First-principles data

crystal & space group & theory & E$_{hull}$ [meV/atom] & cohesive energy of the solid [eV atom⁻¹] & density [g/cm^3] \\
\hline
Cs$_2$CeP$_2$S$_7$ & C2 & r2SCAN+rVV10 & 3 & 4.12 & 3.25 \\